DFT results

1. bond-switching model of amorphous SiO2 at normal density, one NO molecule, at one cell's bottleneck, in a ring of 9 Si and 9 O atoms, centred 2.1 Å from the nearest atom of the undisturbed glass, closest contact N to O 2.42 Å, at the transition state: r2SCAN+rVV10 (remark: the glass is a bond-switching model; the search can miss sites where the gas takes an electron or reacts) molecular Bader charge -0.04 e, fraction of the free-molecule spin retained on the molecule 0.96, guest molecule bond length 1.167 Å, max. glass-atom displacement 0.47 Å, E_strain (glass) 0.42 eV
2. amorphous TiSi2O6 network, one N2 molecule, at one cell's bottleneck, in a ring of 1 Ti, 7 Si and 8 O atoms, centred 1.7 Å from the nearest atom of the undisturbed glass, closest contact N to O 2.64 Å, at the transition state: r2SCAN+rVV10 (remark: a learned potential made the glass) molecular Bader charge -0.03 e, guest molecule bond length 1.111 Å, max. glass-atom displacement 1.03 Å, E_strain (glass) 0.40 eV